Computed values

PW6B95-D3(BJ)//ωB97X-D3(BJ) gives the product complex of the gas-phase protolysis Rh(CH2CHCHCH2)Cp + CH3CH2OH → Rh(CH2CHCHCH2)(CH3CH2O) + CpH (total electron spin 0) (remark: not checked against measurements) a 298 K enthalpy referenced to the isolated reactants of 101.8 kJ mol⁻¹.

ωB97M-V//ωB97X-D3(BJ) gives the product complex of the gas-phase reaction Si(CH3)2(N(CH3)2)2 + Si(OH)3(Si(OH)3) → Si(CH3)2(N(CH3)2)(Si(OH)3) + Si(OH)3(N(CH3)2) (singlet; second reactant: a molecular model of an oxygen vacancy, which is an Si-Si bond; surface modeled: silica) (remark: not checked against measurements) a 298 K enthalpy referenced to the isolated reactants of -85.3 kJ mol⁻¹.

PBE0-D3(BJ)//ωB97X-D3(BJ) gives the reactant complex of the gas-phase abstraction Co(EtCp)2 + OH → Co(cyclo[C(CHCH3)CHCHCHCH])(EtCp) + H2O (triplet) (remark: not checked against measurements) a 298 K enthalpy referenced to the isolated reactants of -133.0 kJ mol⁻¹.

PBE0-D3(BJ)//ωB97X-D3(BJ) gives the product complex of the gas-phase ligand exchange TiI4 + In(CH3)3 → Ti(CH3)I3 + In(CH3)2I (singlet) (remark: not checked against measurements) a 298 K enthalpy referenced to the isolated reactants of -74.5 kJ mol⁻¹.

PBE0-D3(BJ)//ωB97X-D3(BJ) gives the reactant complex of the gas-phase oxidative addition Ru(CH2CHCH2)2 + CH4 → RuH(CH2CHCH2)2(CH3) (singlet) (remark: not checked against measurements) a 298 K enthalpy referenced to the isolated reactants of -31.5 kJ mol⁻¹.

PW6B95-D3(BJ)//ωB97X-D3(BJ) gives a ligand-exchange intermediate for Hf(CH3O)4(g) + AlCl3(g) → Hf(CH3O)3Cl(g) + Al(CH3O)Cl2(g) (spin singlet, original and newly formed bonds coexisting) (remark: not checked against measurements) a 298 K enthalpy referenced to the isolated reactants of -193.5 kJ mol⁻¹.

PW6B95-D3(BJ)//ωB97X-D3(BJ) predicts that the reactant complex of the gas-phase protolysis Sc(acac)3 + CH3OH → Sc(CH3O)(acac)2 + Hacac (singlet; Hacac: acetylacetone (enol), acac: acetylacetonate) (remark: not checked against measurements) has a 298 K enthalpy referenced to the isolated reactants of -35.1 kJ mol⁻¹.

PW6B95-D3(BJ)//ωB97X-D3(BJ) gives the reactant complex of the gas-phase reaction MoH2Cp2 + Si(OCH3)(OSiH3)3 → MoH(CH3O)Cp2 + SiH(OSiH3)3 (singlet; second reactant: a molecular model of a methoxy group; surface modeled: silica) (remark: not checked against measurements) a 298 K enthalpy referenced to the isolated reactants of -37.9 kJ mol⁻¹.

r²SCAN-D4//ωB97X-D3(BJ) gives the pre-reaction complex for the gas-phase abstraction reaction AlF3 + GeH3 → AlF2 + GeH3F (doublet state) (remark: not checked against measurements) a 298 K enthalpy referenced to the isolated reactants of -43.4 kJ mol⁻¹.

PBE0-D3(BJ)//ωB97X-D3(BJ) gives the reactant complex of the gas-phase ligand exchange PtH(MeCp)(CH3)2 + BH3 → PtH2(MeCp)(CH3) + BH2CH3 (total electron spin 0) (remark: not checked against measurements) a 298 K enthalpy referenced to the isolated reactants of -56.7 kJ mol⁻¹.

PW6B95-D3(BJ)//ωB97X-D3(BJ) gives the product complex of the gas-phase ligand exchange Pt(MeCp)(CH3)3 + SiCl4 → Pt(MeCp)(CH3)2Cl + SiCl3CH3 (total electron spin 0) (remark: not checked against measurements) a 298 K enthalpy referenced to the isolated reactants of -33.6 kJ mol⁻¹.

PBE0-D3(BJ)//ωB97X-D3(BJ) gives an intermediate of the gas-phase protolysis Pt(MeCp)(CH3)2Cl + HCl → Pt(MeCp)(CH3)Cl2 + CH4 (singlet electronic state, Pt still bonded to C and H newly bonded to C, no other reacting bonds present) (remark: not checked against measurements) a 298 K enthalpy referenced to the isolated reactants of 118.1 kJ mol⁻¹.

ωB97M-V//ωB97X-D3(BJ) gives the reactant complex of the gas-phase abstraction TiCpCl3 + GeH3 → TiCpCl2 + GeH3Cl (doublet state) (remark: not checked against measurements) a 298 K enthalpy referenced to the isolated reactants of -7.2 kJ mol⁻¹.

r²SCAN-D4//ωB97X-D3(BJ) predicts that the product complex of the gas-phase ligand exchange MoO2F2 + Al(N(CH3)2)3 → MoO2(N(CH3)2)F + Al(N(CH3)2)2F (total electron spin 0) (remark: not checked against measurements) has a 298 K enthalpy referenced to the isolated reactants of -267.0 kJ mol⁻¹.

r²SCAN-D4//ωB97X-D3(BJ) gives the reactant complex of the gas-phase abstraction Pt(CH3)2(cod) + F → Pt(cyclo[CH2CH2CHCHCH2CHCHCH])(CH3)2 + HF (doublet; cod: 1,5-cyclooctadiene) (remark: not checked against measurements) a 298 K enthalpy referenced to the isolated reactants of -206.0 kJ mol⁻¹.

r²SCAN-D4//ωB97X-D3(BJ) predicts that the reactant complex of the gas-phase protolysis MoHCp2(OH) + H2O → MoCp2(OH)2 + H2 (total electron spin 0) (remark: not checked against measurements) has a 298 K enthalpy referenced to the isolated reactants of -43.7 kJ mol⁻¹.

PW6B95-D3(BJ)//ωB97X-D3(BJ) gives the encounter complex of the gas-phase protolysis AlH(CH3)2 + CH3C(O)OH → AlH(CH3C(O)O)(CH3) + CH4 (total electron spin 0) (remark: not checked against measurements) a 298 K enthalpy referenced to the isolated reactants of -90.3 kJ mol⁻¹.

r²SCAN-D4//ωB97X-D3(BJ) gives the reactant complex of the gas-phase abstraction Al(CH3CH(CH3)O)(CH3)2 + O → Al(CH3CH(CH3)O)(CH2)(CH3) + OH (total spin 1) (remark: not checked against measurements) a 298 K enthalpy referenced to the isolated reactants of -186.3 kJ mol⁻¹.

PBE0-D3(BJ)//ωB97X-D3(BJ) predicts that the initial complex formed between WBr5 and SiHCl in the gas phase en route to the insertion product W(SiHBrCl)Br4 (doublet state) (remark: not checked against measurements; strong spin-orbit coupling is left out) has a 298 K enthalpy referenced to the isolated reactants of -132.3 kJ mol⁻¹.

PW6B95-D3(BJ)//ωB97X-D3(BJ) gives the post-reaction complex for the gas-phase ligand metathesis BBr3 + Al(C2H5)3 → BBr2CH2CH3 + Al(C2H5)2Br (total electron spin 0) (remark: not checked against measurements) a 298 K enthalpy referenced to the isolated reactants of -192.5 kJ mol⁻¹.

PW6B95-D3(BJ)//ωB97X-D3(BJ) predicts that the reactant complex of the gas-phase ligand exchange Cu(iPr-amd) + Al(N(CH3)2)3 → Cu(N(CH3)2) + Al(N(CH3)2)2(iPr-amd) (singlet; iPr-amd: N,N'-diisopropylacetamidinate) (remark: not checked against measurements) has a 298 K enthalpy referenced to the isolated reactants of -153.3 kJ mol⁻¹.

PBE0-D3(BJ)//ωB97X-D3(BJ) gives the initial complex formed between Ti(CH3O)2Br2 and CH3OH in the gas phase before protolytic cleavage to Ti(CH3O)3Br and HBr (total electron spin 0) (remark: not checked against measurements) a 298 K enthalpy referenced to the isolated reactants of -48.6 kJ mol⁻¹.

ωB97M-V//ωB97X-D3(BJ) predicts that an intermediate local minimum on the PES of the gas-phase insertion NbF5 + SiHCl → Nb(SiHClF)F4 (multiplicity 1, old and new bonds coexisting, off-pathway) (remark: not checked against measurements) has a 298 K enthalpy referenced to the isolated reactants of -82.9 kJ mol⁻¹.

PBE0-D3(BJ)//ωB97X-D3(BJ) gives the post-reaction complex for the gas-phase ligand metathesis HfH3(CH3O) + SiH4 → HfH4 + SiH3OCH3 (total electron spin 0) (remark: not checked against measurements) a 298 K enthalpy referenced to the isolated reactants of 57.3 kJ mol⁻¹.

r²SCAN-D4//ωB97X-D3(BJ) gives a ligand-exchange intermediate for NbF5(g) + Ga(CH3)3(g) → Nb(CH3)F4(g) + Ga(CH3)2F(g) (spin singlet, original and newly formed bonds coexisting) (remark: not checked against measurements) a 298 K enthalpy referenced to the isolated reactants of -53.2 kJ mol⁻¹.

ωB97M-V//ωB97X-D3(BJ) gives the product complex of the gas-phase protolysis MgCp2 + HCOOH → Mg(HCOO)Cp + CpH (total electron spin 0) (remark: not checked against measurements) a 298 K enthalpy referenced to the isolated reactants of -102.7 kJ mol⁻¹.

PBE0-D3(BJ)//ωB97X-D3(BJ) gives the product complex of the gas-phase ligand exchange AlHCl2 + AlH3 → AlH2Cl + AlH2Cl (singlet) (remark: not checked against measurements) a 298 K enthalpy referenced to the isolated reactants of -134.2 kJ mol⁻¹.

ωB97M-V//ωB97X-D3(BJ) predicts that a ligand-exchange intermediate for CuI(g) + AlH(CH3)2(g) → CuH(g) + Al(CH3)2I(g) (spin singlet, original and newly formed bonds coexisting) (remark: not checked against measurements) has a 298 K enthalpy referenced to the isolated reactants of -160.7 kJ mol⁻¹.

PW6B95-D3(BJ)//ωB97X-D3(BJ) gives the reactant complex of the gas-phase abstraction MoH2(EtCp)2 + OH → MoH(EtCp)2 + H2O (doublet state) (remark: not checked against measurements) a 298 K enthalpy referenced to the isolated reactants of -138.8 kJ mol⁻¹.

ωB97M-V//ωB97X-D3(BJ) predicts that the product complex of the gas-phase abstraction Al(CH3CH(CH3)O)(CH3)2 + NH2 → Al(CH3CH(CH3)O)(CH2)(CH3) + NH3 (doublet state) (remark: not checked against measurements) has a 298 K enthalpy referenced to the isolated reactants of -128.1 kJ mol⁻¹.

r²SCAN-D4//ωB97X-D3(BJ) gives the product complex of the gas-phase silylation Co(CH2CHCH2)(CO)3 + Si2Cl6 → Co(SiCl3)(CO)3 + SiCl3CH2CHCH2 (singlet) (remark: not checked against measurements) a 298 K enthalpy referenced to the isolated reactants of -97.8 kJ mol⁻¹.

PW6B95-D3(BJ)//ωB97X-D3(BJ) predicts that the HfI4·(CH3)3CNH2 adduct preceding gas-phase protolysis to Hf((CH3)3CNH)I3 and HI (total electron spin 0) (remark: not checked against measurements) has a 298 K enthalpy referenced to the isolated reactants of -88.6 kJ mol⁻¹.